Computed values

low-density amorphous structure of InGaZnO4 at 5.53 grams per cubic centimetre, H atom (of a hydroxyl; nearest O at 1.002 and 1.59 Å; its O has Zn at 1.91 Å (which has 4 O), Zn at 1.97 Å (3 O)) at interstitial H (charge -1; as a hydroxyl; nearest metals Zn at 2.4 Å, Zn at 2.5 Å, Zn at 2.7 Å, In at 3.2 Å and Ga at 3.3 Å) by HSE06 on r2SCAN geometries (remark: such values missed their lab check, which had only other elements; a learned potential made the glass; it may ionize in a larger cell; metals trap two of the electrons, and in HSE06 such forms are almost never as stable as charge +1; includes a lasting rearrangement of the glass) → ²H quadrupole coupling constant C_Q 0.189 MHz, electric field gradient asymmetry parameter 0.07